Calculated properties

We ran rev-vdW-DF2 on BaHf2O6Sr [P4/mmm, #123] (under uniaxial strain of -2.4% in the [001] direction) (remark: doubtful) and found that its harmonic mean of the directional hole effective masses is 1.150 m_e. We ran mBJ on Al2LuO6Y [P-3m1, #164] and found that its harmonic mean of the directional hole effective masses is 1.742 m_e. We ran GGA-PBE on ordered Ba0.5Sr0.5O [R-3m, #166] ((0001) in-plane biaxial strain of -4.5%, no out-of-plane cell relaxation) (remark: doubtful) and found that its harmonic mean of the directional hole effective masses is 0.978 m_e. When Ba2NbO6Y [P4/mmm, #123] is calculated with GGA-PBEsol (remark: doubtful), the harmonic mean of the directional hole effective masses is 0.698 m_e. We ran GGA-PBE on AlP2Sc [P3m1, #156] (at the lattice parameters of GaAlP2) and found that its harmonic mean of the directional hole effective masses is 2.124 m_e. We ran GGA-PBEsol on ordered Cd0.5Zn0.5Te [P3m1, #156] (under uniaxial strain of +1.6% in the [1-100] direction) and found that its harmonic mean of the directional hole effective masses is 0.180 m_e, its strain energy is 1.087 meV atom⁻¹ and its uniaxial tensile stress (negative in compression) is 0.765 GPa. When Br4InNa [P3m1, #156] is calculated with r²SCAN+D4 (remark: doubtful: the gap is so narrow that the bands may be inverted), the harmonic mean of the directional hole effective masses is 0.493 m_e. When BaCaHf2O6 [P4/mmm, #123] is calculated with r²SCAN (remark: doubtful), the harmonic mean of the directional hole effective masses is 1.280 m_e. When ordered AlSe0.75S0.25 [P3m1, #156] is calculated with r²SCAN+D3(BJ), the harmonic mean of the directional hole effective masses is 0.549 m_e. When AsKOSi [R3m, #160] is calculated with GGA-PBEsol, the harmonic mean of the directional hole effective masses is 0.992 m_e. When Al4As4GaP [R3m, #160] is calculated with revPBE+D3(BJ), the harmonic mean of the directional hole effective masses is 0.236 m_e. When AlGa3O6 [R3] (+1.6% biaxial strain in the (10-10) plane) is calculated with PBE+D3, the harmonic mean of the directional hole effective masses is 1.374 m_e. When AlN6Sc3Y2 [Cm, #8] is calculated with AM05 (remark: doubtful: the gap is so narrow that the bands may be inverted), the harmonic mean of the directional hole effective masses is 0.511 m_e. When Al4HfO10Ti [Amm2, #38] ((001) in-plane biaxial strain of -1.2%) is calculated with r²SCAN, the harmonic mean of the directional hole effective masses is 1.024 m_e. When Lu2MgO4 [I4/mmm, #139] (at the lattice parameters of MgLa2O4) is calculated with r²SCAN, the harmonic mean of the directional hole effective masses is 1.246 m_e. When ZnSiN2 [R3m] is calculated with vdW-DF-cx, the harmonic mean of the directional hole effective masses is 0.582 m_e.